First-principles data

An O atom (bonded to 3 In and 1 Zn; 2.93 Å from the defect) at an O vacancy (charge 0; the missing O was bonded to 3 In; nearest metals In at 1.4 Å, In at 2.1 Å, In at 2.4 Å, In at 3.3 Å and In at 3.3 Å) in a-InZnO (In:Zn = 2:1) was studied in LAK on r²SCAN geometries (remark: such values missed their lab check; a learned potential made the glass), where its NQCC C_Q for ¹⁷O equals -2.40 MHz.
The reaction O-TaCl4* + H2O → O-TaCl3(OH)* + HCl (co-reactant's ligand exchange; following O-H* + TaCl5 → O-TaCl4* + HCl; the grafted Ta is bonded to one O and one OH of the surface) on amorphous InGaZnO4 surface bearing 6.9 OH groups per nm² (1.16 nm² surface cell) was studied in HSE06-D3(BJ)//r²SCAN+rVV10 (remark: not checked against measurements; one patch of a glass that a learned potential made), where its E(separated products) − E(separated reactants) equals 0.19 eV, its ΔE_rxn from the separated reactants to the adsorbed products, prior to desorption equals -0.26 eV and its energy cost of desorbing the gaseous product from the surface equals 0.45 eV.
incorporated water (one molecule, as H2O or two hydroxyls) in amorphous In-Ga-Zn-O with [In]:[Ga]:[Zn] = 10:1:1 (mean over sites beside voids, Fermi level at the conduction band minimum, against water vapour) was studied in HISS (remark: a learned potential made the glass; not checked against measurements, and a related check on crystals missed; without dispersion), where its formation energy (charge 0, as two hydroxyls) equals -1.39 eV and its formation energy (charge 0, as a whole molecule) equals -0.60 eV.
An F atom (in F5Mo; bonded to Mo, and to Rh of the surface; F-Mo 2.04 Å, F-surface Rh 2.23 Å; one of 2 alike) of the adsorbed product of the step MoF6 → MoF5* + F* on bare (111)-oriented rhodium surface (at a coverage of 1.01/nm²) was studied in PBEsol ΔSCF on r²SCAN+rVV10 geometries (remark: its lab check passed, but had no case like this; the product may have lower forms), where its F 1s core-level binding energy (CLBE, Fermi-level reference, aligned to one measured peak) equals 683.27 eV.
the transition state for inward diffusion of O at Al3Sc(111) with mixed Al/Sc termination (O coverage 1.1 atoms/nm², between the most stable subsurface sites at depths of up to 2.15 Å and 2.15–4.3 Å) was studied in rev-vdW-DF2, where its O local-mode frequency, lower of two normal to the migration path, host frozen equals 382 cm-1 and its upper transverse-mode frequency of oxygen in the rigid-lattice approximation equals 582 cm-1.
Within r²SCAN+rVV10//rev-vdW-DF2, the decomposition of chemisorbed or physisorbed Hf(NH)Br to surface-bound Hf(NH) and Br on Hf/N-terminated HfN(100) (remark: this method puts whole depositions too far uphill; the program warned about an electronic state) is found to have a surface reaction energy ΔE, each adsorbate in its own cell of 0.85 eV.
Within transition-state theory with Eckart tunneling on ωB97M-V//ωB97X-D3(BJ), the gas-phase silylation Rh(CH2CHCH2)3 + SiHCl3 → Rh(CH2CHCH2)2(SiCl3) + CH3CHCH2 (remark: not checked against measurements) is found to have a base-10 logarithm of the high-pressure-limit probability of reaction per collision at 100 °C of -9.4, a base-10 logarithm of the high-pressure-limit probability of reaction per collision at 200 °C of -8.7, a base-10 logarithm of the high-pressure-limit probability of reaction per collision at 300 °C of -8.2 and a base-10 logarithm of the high-pressure-limit probability of reaction per collision at 400 °C of -7.9.
BaNb7O9 (P4/mmm) (r2SCAN structure) was studied in r²SCAN + Boltzmann transport with a constant mean free path (remark: this method missed its lab check; the bands' parts of the mean Hall coefficient nearly cancel, so unequal scattering could change even its sign; so anisotropic that a polycrystal's value can lie far from the mean), where its apparent carrier density 1/(e·abs(⟨RH⟩)) at 295 K equals 4.04 ×10²² cm⁻³ and its Hall mobility per nanometre of carrier mean free path (T = 295 K) equals 0.577 cm²/Vs.